First-principles data

Within DFT (r2SCAN), O1 Sb3 Y4 (space group #129) is found to have a net magnetic moment of 0.00 μB per atom.
Within DFT (r2SCAN), Hf1 Ir5 Ti2 (space group #38) is found to have a net magnetic moment of 0.00 μB per atom.
Within r2SCAN+rVV10, potassium trifluorostannate(II) (space group #2) is found to have a net magnetic moment of 0.00 μB per atom.
Ge2 S8 Sc8 Th1 (space group #5) was studied in DFT (r2SCAN), where its net magnetic moment equals 0.00 μB per atom.
Within DFT (r2SCAN), Al2 Rh3 Ti1 (space group #71) is found to have a net magnetic moment of 0.00 μB per atom.
Mg6 N16 Ti9 (space group #12) was studied in DFT (r2SCAN), where its net magnetic moment equals 0.00 μB per atom.
Within DFT (r2SCAN), Au4 Co1 Ru1 Si6 Y3 (space group #119) is found to have a net magnetic moment of 0.00 μB per atom.
Ca1 Si8 Te24 Y7 (space group #149) was studied in r2SCAN+rVV10, where its net magnetic moment equals 0.00 μB per atom.
cuprite (cuprous oxide) was studied in r2SCAN+rVV10, where its net magnetic moment equals 0.00 μB per atom.
B4 Ir1 Nb3 (space group #47) was studied in DFT-LDA, where its net magnetic moment equals 0.00 μB per atom.
Within DFT (r2SCAN), Hf1 N11 Y8 (space group #99) is found to have a net magnetic moment of 0.00 μB per atom.
Ag1 S2 (space group #58) was studied in r2SCAN+rVV10, where its net magnetic moment equals 0.00 μB per atom.